Crystal	Space group	System	Theory	Remark	Result
CH4	I-43m	at 0.5 GPa	vdW-DF	without LO-TO splitting	highest phonon wavenumber at q = 0 (without LO–TO splitting) 3050 cm-1
neptunium manganese germanide (NpMn₂Ge₂)	I4/mmm, tetragonal	-	PBEsol	not the ground state	calculated band gap Eg 0.0 eV